Computed values

- MoNi (space group R-3m): PBEsol cell volume per atom 13.0 Å³ per atom
- Pb1 Se2 Zn1 (space group R-3m, no. 166): revPBE+D3(BJ) cell volume per atom 23.0 Å³ per atom
- O6 Si1 Te2 (space group P2_1/c, no. 14): LDA cell volume per atom 13.0 Å³ per atom
- Al6 N5 Sb1 (space group Cm, no. 8): r2SCAN cell volume per atom 13.5 Å³ per atom